Computed values

crystal  symmetry  system  theory  remark  result
Hf3HgB5  P-3m1  -  r2SCAN  -  volume 12 Å³/atom
Dy2MgHfO6  P21/c  neutral O monovacancy (V_O)  r2SCAN  4f moments left out  ΔM_tot per vacancy 0.00 μB
Zn2SiS4  I-42m  -  r2SCAN  -  shear elastic modulus 29 GPa; E 73 GPa
thorium ditelluride  Pnma  -  r²SCAN+D4  -  total magnetic moment per atom 0.0 μB per atom
cubic spinel MgV2O4  -  -  HSE06  -  calculated bandgap 2.5 eV
In2SiS3(010) slab  P-1  -  r²SCAN+rVV10  -  ionization potential 5.0 eV
SrBiSbO6  P312  -  r²SCAN+rVV10  -  total magnetic moment per atom 0.0 μB per atom
BaRu2Ga9  P6/mmm  -  r2SCAN  -  shear elastic modulus 39 GPa; E 101 GPa
Ti16N17  P-1  (01-3) surface  r²SCAN+rVV10  -  specific surface energy 1.8 J/m²
W2AlSi3(102) slab  P4mm  -  r2SCAN  -  specific surface energy 2.4 J/m²
Mg11InSe8S4  P1  -  HSEsol  -  calculated bandgap 1.1 eV
Zr4In2N  I41/amd  -  r2SCAN  -  K0 123 GPa